{"formula": "Ag7Au2", "sg": "P-31m", "case": "recoil-free γ-ray resonance absorption by gold-197", "xc": "r2SCAN", "QS(Au) [mm/s]": 0.51, "electric field gradient Vzz at Au [×10²¹ V/m²]": 4.81, "electric field gradient asymmetry η at the gold nucleus": 0.00}
{"formula": "CdRuTeO6", "sg": "P-31c", "xc": "r²SCAN shifted to the HSE06 gap", "linear absorption coefficient (direct transitions, 589 nm) [per μm]": 37}
{"formula": "ordered CuGa0.5Al0.5Se2", "sg": "I-4", "xc": "GW (G0W0 from r²SCAN)", "theoretical minimum vertical gap between the valence and conduction bands [eV]": 1.86, "theoretical band gap including spin-orbit coupling [eV]": 1.84, "theoretical lowest direct energy gap with spin–orbit effects [eV]": 1.84, "experiment": "CuGa0.5Al0.5Se2 (alloy): band gap 2.21 eV (single crystal, 10 K, from A exciton series, wavelength-modulated reflectivity)"}
{"formula": "V3Te4", "sg": "C2/m", "xc": "r²SCAN + SOC", "magneto-crystalline anisotropy energy density K_MCA [MJ/m³]": 1.01, "MAE [meV per magnetic atom]": 0.36, "magnetocrystalline anisotropy field μ₀H_A [T]": 5.3, "hardness parameter κ": 2.37, "BH_max limit [kJ/m³]": 45}